Crystal, Method, Remark, Result
oxygen vacancy in amorphous Sn–Zn–O (Sn:Zn = 2:1), DFT-HSE06, "a learned potential made the glass; probably too shallow; leaves out levels buried in the valence band; some of its traps are shallow in r2SCAN, and may ionise in a larger cell", "standard deviation among sites of the filled Kohn-Sham defect level, charge state 0 0.45 eV"
interstitial H in amorphous In-Ge oxide (In:Ge = 5:1), DD-PBE0, "a learned potential made the glass; not checked against measurements; leaves out levels buried in the valence band; some of its traps are shallow in r2SCAN, and may ionise in a larger cell", "SD of the filled KS defect eigenvalue over sites, q = -1, OH plus trapped electron pair 0.30 eV"
H_i in a-Ga-Sn-O (Ga:Sn = 1:1), HISS, "a learned potential made the glass; not checked against measurements; leaves out levels buried in the valence band; some of its traps are shallow in r2SCAN, and may ionise in a larger cell", "SD of the filled KS defect eigenvalue over sites, q = -1, OH plus trapped electron pair 0.53 eV"
H_i in a-Ga-Sn-Zn-O (Ga:Sn:Zn = 1:2:4), HSE06 (relaxed in HSE06), a learned potential made the glass; not checked against measurements; leaves out levels buried in the valence band, "SD of the filled KS defect eigenvalue over sites, q = -1, OH plus trapped electron pair 0.20 eV"